Calculated properties

formula  system  method  remark  water coverage [H2O per nm²]
the (111) surface of monoclinic (P21/c) ZrO2  with water at a chemical potential of -1.5 eV from a free molecule's energy at 0 K, lowest termination found  r2SCAN+rVV10  not checked against measurements  4.0
(211) surface of antipolar orthorhombic (Pbca) HfO2  long axis a, with water at a chemical potential of -1.5 eV from a free molecule's energy at 0 K, lowest termination found  r2SCAN+rVV10  not checked against measurements  4.5
the (001) surface of polar orthorhombic (Pca21) Hf0.5Zr0.5O2  polar axis c, with water at a chemical potential of -1.5 eV from a free molecule's energy at 0 K, lowest termination found, mean of both sides, with H⁺ taken off on the polarization's positive face and H⁺ added on its negative one  r2SCAN+rVV10  not checked against measurements  7.6